Within r²SCANh, Li₅BaYCdBi₂Sb₂ (space group P3m1) is found to have an energy of formation of -0.86 eV/atom.
La₃Ge₄Si₂N₁₁ (space group P4bm) was studied in DFT-r2SCAN, where its energy of formation equals -0.99 eV/atom.
Sr2YFeO6 (space group P21/c) was studied in r²SCAN+U, where its energy of formation equals -2.71 eV/atom.
Within r²SCAN+U, NiCoO₃ (space group R3̄) is found to have an energy of formation of -1.05 eV/atom.
YSb₂O₄Cl (space group P42₁2) was studied in DFT-r2SCAN, where its energy of formation equals -2.23 eV/atom.
Within r²SCAN+rVV10, ZnSbAsO₄ (space group Pbam) is found to have an energy of formation of -1.49 eV/atom.
K₄NbO₄ (space group P4̄2₁c) was studied in DFT-r2SCAN, where its energy of formation equals -1.99 eV/atom.
In experiments on HgSe (sphalerite, F-43m), the formation enthalpy is -59.413 kJ/mol (298 K). Within HSE06+D3, mercury selenide (HgSe) (space group Pnma) is found to have an energy of formation of -0.23 eV/atom.
Within DFT-HSE06, MgAu₂HfS₄ (space group P2/m) is found to have an energy of formation of -1.05 eV/atom.
InZrS₃ (space group P3̄1m) was studied in r²SCAN+rVV10, where its energy of formation equals -1.28 eV/atom.
TiTa₂O₄N₂ (space group P4₂/mnm) was studied in DFT-r2SCAN, where its energy of formation equals -2.46 eV/atom.
lead hafnate (PbHfO₃) (space group R3c) was studied in r²SCAN+rVV10, where its energy of formation equals -2.82 eV/atom.
CsAgSiTe₃ (space group C2/m) was studied in r²SCAN+rVV10, where its energy of formation equals -0.44 eV/atom.
HgSi₃C₃ (space group Pm3̄n) was studied in DFT-r2SCAN, where its energy of formation equals 0.23 eV/atom.
Within DFT-r2SCAN, GeSi₂P₄ (space group I4̄2m) is found to have an energy of formation of -0.09 eV/atom.
Within DFT-HSE06, Tl₄ZnNb₂O₈ (space group C2/m) is found to have an energy of formation of -1.73 eV/atom.
Within DFT-r2SCAN, D019 Ti₃Ga (space group P6₃/mmc) is found to have an energy of formation of -0.35 eV/atom.
Al₆WO₁₂ (space group R3̄) was studied in DFT-r2SCAN, where its energy of formation equals -2.98 eV/atom.
Within r²SCAN+rVV10, MgTe9 (space group C2) is found to have an energy of formation of -0.17 eV/atom.
Within r²SCAN+rVV10, Mo₃Sb₅Te₂ (space group I4/mmm) is found to have an energy of formation of -0.16 eV/atom.
HfSn₂S₄ (space group Pnma) was studied in r²SCAN+rVV10, where its energy of formation equals -1.05 eV/atom.
Within DFT-r2SCAN, Hf₁₁C₈Cl₆ (space group P3m1) is found to have an energy of formation of -1.43 eV/atom.
In experiments on BN (R3m), the formation enthalpy is -247.6 kJ/mol (r-BN (rhombohedral), 298 K, derived from measured w-BN to r-BN transformation enthalpy, transformation enthalpy calorimetry). r-boron nitride (space group R3m) was studied in DFT-r2SCAN, where its energy of formation equals -1.38 eV/atom.
Cs₄CdPdTe₄ (space group Ibam) was studied in r²SCAN+rVV10, where its energy of formation equals -0.93 eV/atom.